Formula & Case & Functional & Remark & ⁷¹Ga quadrupolar coupling constant C_Q [MHz] \\
\hline
a-InGaZnO4 model prepared by cooling at 270 K/ps & Ga atom (bonded to 4 O; to 5 O without the defect; 3.88 Å from the defect) at interstitial H (charge -1; as H on metal; nearest metals Zn at 1.6 Å, In at 2.1 Å, Ga at 2.3 Å, Ga at 2.9 Å and Ga at 3.0 Å) & LAK on r2SCAN geometries & such values missed their lab check; a learned potential made the glass; usually not the lowest form at this charge & 19.0 \\